DFT results

KTlO2 (R-3m), (11-20) surface, 5.2 Å film by HSE06 → calculated band gap 2.80 eV
Al3Ga5N4P4 (P1) by PET-MAD-S 1.6 (machine-learned potential) → speed of sound (longitudinal, polycrystalline) 7.205 km s⁻¹, polycrystalline shear wave velocity 4.170 km s⁻¹, elastic Debye temperature θ_D 557.2 K
Ba2InTaO6 (Fm-3m), Lu substituting for Ba, 1 in 8 by GGA-PBEsol → cell parameter a 8.288 Å, relative variation of the volume per atom 0.632 %
orthorhombic TaSi3C4 (Amm2, orthorhombic), neutral vacant Si site (VSi) (site 1 of 2), 32-atom supercell, referenced to the pure elements by SOGGA (remark: doubtful: it includes the strain energy of another functional's geometry) → formation energy E_f 3.54 eV
(0001)-oriented hexagonal Hf-Zr-In compound Hf3ZrIn3 surface (P6_3/m, hexagonal), film 5.0 angstroms in thickness by HISS → work function 4.03 eV
(100)-oriented alpha-sodium monouranate surface, film 8.5 angstroms in thickness by PBEsol+U+D3(BJ) → electron affinity χ 3.47 eV
(11-20)-oriented rhombohedral In4AlN3P2 surface (R3m, rhombohedral), film 7.3 angstroms in thickness by HISS+SOC → calculated lowest direct bandgap 1.687 eV
hexagonal Bi3Se3O (P6_3/m, hexagonal) by GAM (remark: doubtful) → electronic DOS in a window of about ±0.4 eV centered on the Fermi energy 0.326 states/eV per atom
tetragonal KInTe2 (potassium indium telluride) (I4/mcm, tetragonal), neutral Te antisite on the In site (TeIn), cell size N_atoms = 32 by r²SCAN → mean radial shift ⟨Δr⟩ of the defect's first neighbours (negative if inward) 0.218 Å, largest atomic shift in the host crystal 0.259 Å
hexagonal Mg-Zn-Al compound Mg6ZnAl (P-6m2, hexagonal), Ge incorporated on the Al sublattice (GeAl), 1 of 6 replaced by optPBE-vdW → electronic DOS in a window of about ±0.4 eV centered on the Fermi energy 0.377 states/eV per atom
hexagonal Hf2W2C3Si (P6_3/mmc, hexagonal), P incorporated on the C sublattice (PC) (next to 6 W), 16.7% P substitution by GGA-PBEsol → electronic DOS in a window of about ±0.4 eV centered on the Fermi energy 0.371 states/eV per atom
(110)-oriented tetragonal Mg-Ir-Au compound Mg3IrAu2 surface (P4/mmm, tetragonal), film 6.6 angstroms in thickness by HSE03 (remark: doubtful) → electronic DOS in a window of about ±0.2 eV centered on the Fermi energy 0.281 states/eV per atom
V2W6CN7 (P3m1), S substituting for N (site 3 of 7), 4.76% S by GGA-PBEsol → electronic DOS in a window of about ±0.4 eV centered on the Fermi energy 0.419 states/eV per atom
cubic HfRh3B (hafnium rhodium boride) (Pm-3m, cubic), neutral vacant B site (VB), cell size N_atoms = 35 by r2SCAN+rVV10 (remark: doubtful) → net μ_spin per cell 1.025 μ_B
triclinic Be13AsTe12 (P1, triclinic), two solute atoms far from each other by r2SCAN+D3(BJ) (remark: doubtful) → E_int of the pair (< 0 for attraction) 0.013 eV
InGaSTe, 2D form by LDA (remark: doubtful) → E_vac − E_VBM 5.37 eV